Calculations on SiGeN2O (P1) with MACE-MPA-0 (machine-learned potential) yield a formation energy referenced to the Cc phases of Ge2N2O and Si2N2O of 0.157 meV atom⁻¹.